Simulation summary

Task: estimate the PBE+D3(BJ) result for a 2D sheet of GeSiP2 (No. 8) (1L).
Answer: average nearest-neighbor distance 2.301 Å, geometric thickness (center to center of the outermost atoms) 4.834 Å, a 3.591 Å and cell length b 20.68 Å